We ran revTPSS on C6H6N2OSe2 [P21] (remark: doubtful) and found that its electron effective mass is 5.30 m0.